When a freestanding (111)-oriented monoclinic Hf0.5Zr0.5O2 (P21/c) thin film with a thickness of 6 cation layers (Hf and Zr in alternate planes, bare, doped with 2 N for O and 1 O vacancy per 49 Å² cell, dopants in the middle layers) is calculated with one-shot HSE06 on r²SCAN+rVV10 orbitals and geometries (remark: not checked against measurements; the k-mesh can miss a band edge), the surface ionization potential on the side where the vacuum level lies higher is 7.63 eV, the ionisation potential referenced to the lower of the two faces' vacuum levels is 7.61 eV, the electron affinity of the surface with the higher vacuum level is 2.93 eV, the electron affinity (E_vac − EC), lower-E_vac surface is 2.91 eV and the calculated VBM–CBM gap (counting any surface states) is 4.69 eV.

When a free-standing (100) film of 6 cation layers cut from cubic (fluorite, Fm-3m) CeO2 (at -2% biaxial strain, bare) is calculated with one-shot HSE06 on r²SCAN+rVV10 orbitals and geometries (remark: not checked against measurements; the k-mesh can miss a band edge), the ionization energy averaged over both surfaces is 7.93 eV.

We ran one-shot HSE06 on r²SCAN+rVV10 orbitals and geometries on a free-standing (001) slab of tetragonal (P42/nmc) HfO2 with 2 cation layers (indexed on a 3.6 × 3.6 × 5.2 Å cell, with 2 H2O taken up on each face per 25 Å² cell) (remark: not checked against measurements; it may have no barrier to the lower form; sensitive to the arrangement of H; only metastable; the k-mesh can miss a band edge) and found that its surface ionization potential on the side where the vacuum level lies higher is 6.39 eV, its ionisation potential referenced to the lower of the two faces' vacuum levels is 5.90 eV, its electron affinity of the surface with the higher vacuum level is 1.07 eV and its electron affinity (E_vac − EC), lower-E_vac surface is 0.58 eV.

We ran one-shot HSE06 on r²SCAN+rVV10 orbitals and geometries on a free-standing (101) film of 6 cation layers cut from tetragonal (P42/nmc) ZrO2 (indexed on a 3.6 × 3.6 × 5.2 Å cell, bare, doped with 1 Y for Zr and 1 interstitial H per 45 Å² cell, dopants in the middle layers) (remark: not checked against measurements; the doped film is only metastable; the k-mesh can miss a band edge) and found that its surface ionization potential on the side where the vacuum level lies higher is 7.91 eV, its ionisation potential referenced to the lower of the two faces' vacuum levels is 7.59 eV, its electron affinity of the surface with the higher vacuum level is 2.59 eV, its electron affinity (E_vac − EC), lower-E_vac surface is 2.26 eV and its calculated VBM–CBM gap (counting any surface states) is 5.33 eV.